r²SCAN ΔSCF on r²SCAN+rVV10 geometries gives a Si atom (in H8NSi3; bonded to 2 H and N, and to 3 O of the surface) of reacted trisilylamine (split into H8NSi3 (on Al and O) and H (on Al)) on bare α-Al2O3(0001) (coverage 0.73 per nm²) (remark: not checked against measurements; other products may be lower) a core-level Si 2p3/2 binding-energy shift (relative to Si bonded to 3 H and N in gaseous SiH3(NSi2H6)) of -0.91 eV, an initial-state part of the Si 2p3/2 shift (relative to Si bonded to 3 H and N in gaseous SiH3(NSi2H6)) of 0.44 eV and a final-state (screening) part of the Si 2p3/2 shift (relative to Si bonded to 3 H and N in gaseous SiH3(NSi2H6)) of -1.35 eV. HSE06 ΔSCF on r²SCAN+rVV10 geometries gives a Si atom (in C2H8NOSi; bonded to H, O and N, and to O of the surface) of the adsorbed product of the step O-SiH(NMe2)2* + H2O → O-SiH(NMe2)(OH)* + HNMe2 (earlier: SiH(NMe2)3 binds at O-H and loses NMe2 as HNMe2) on α-cristobalite SiO2(101) with 4.9 single silanols per nm² (coverage 0.61 per nm²) (remark: not checked against measurements; the product may have lower forms) a core-level Si 2p3/2 binding-energy shift (relative to Si bonded to H and 3 N in gaseous SiH(NMe2)3) of 1.41 eV.